Computed values

We ran r²SCAN + a Boltzmann size-effect model on hexagonal WC (monocrystalline, zero surface specularity, mean over crystallographic orientations) (remark: not checked against measurements; its bulk resistivity comes from a calculation that missed its lab check) and found that its thin-film resistivity at 295 K (5 nm thick) is 38.4 μΩ cm, its thin-film resistivity at 295 K (10 nm thick) is 26.5 μΩ cm, its thin-film resistivity at 295 K (20 nm thick) is 19.7 μΩ cm and its thin-film resistivity at 295 K (50 nm thick) is 15.4 μΩ cm.
We ran r²SCAN + a Boltzmann size-effect model on tetragonal Hf2Si in I4/mcm (monocrystalline with (001) top facet, current flow along [100], zero surface specularity) (remark: not checked against measurements; its bulk resistivity comes from a calculation that missed its lab check) and found that its thin-film resistivity at 295 K (5 nm thick) is 58.7 μΩ cm, its thin-film resistivity at 295 K (10 nm thick) is 47.0 μΩ cm and its thin-film resistivity at 295 K (20 nm thick) is 40.5 μΩ cm.